Simulation summary

formula, case, theory, remark, change in adsorption energy from the clean surface (positive if weaker) [eV]
HCO/Ru(0001) with 2.5 acac nm⁻² preadsorbed, "1.59 nm² cell, acac: acetylacetonate", optB88-vdW//rev-vdW-DF2, the same calculation in rev-vdW-DF2 missed its lab check on clean surfaces; an adsorbed state may be short-lived; the clean surface's cell may differ in width, -0.11